* SrTl3 [Fm-3m]: DFT (PBEsol) net moment 0.00 μB/atom
* Mg-Au-Ga compound Mg$_2$AuGa$_3$ [Cmcm]: DFT (r2SCAN) net moment 0.00 μB/atom
* potassium silver chloride KAgCl$_2$ [Pmn2$_1$]: DFT (r2SCAN) net moment 0.00 μB/atom
* Hg-Tl-Bi compound HgTl$_3$Bi [R3m]: r²SCAN+rVV10 net moment 0.00 μB/atom
* sodium thallium scandium oxide NaTl$_4$ScO$_4$ [I$\bar{4}$]: DFT (r2SCAN) net moment 0.00 μB/atom
* sodium gallium silicide NaGaSi [P4/nmm]: DFT (r2SCAN) net moment 0.00 μB/atom
* Zn2NF [Pna21]: r²SCAN+rVV10 net moment 0.00 μB/atom
* CaI2 [Pnnm]: r²SCAN+rVV10 net moment 0.00 μB/atom
* KLiZnO2 [C2/m]: DFT (r2SCAN) net moment 0.00 μB/atom
* hafnium silicide Hf$_2$Si [I4/mcm]: DFT (PBEsol) net moment 0.00 μB/atom
* phenacite-type Ge$_3$N$_4$: DFT (r2SCAN) net moment 0.00 μB/atom
* BaPtH4 [I4/mcm, no. 140]: r²SCAN+rVV10 net moment 0.00 μB/atom
* cubic CsCaBr$_3$: r²SCAN+rVV10 net moment 0.00 μB/atom
* Zr$_2$Te$_3$I [P3m1]: rev-vdW-DF2 (remark: the magnetic order is undecided) net moment 0.08 μB/atom
* sodium bismuth niobium sulfide NaBiNb$_2$S$_4$ [R$\bar{3}$m]: r²SCAN+rVV10 net moment 0.00 μB/atom
* KY2S3 [P-3m1]: r²SCAN+rVV10 net moment 0.00 μB/atom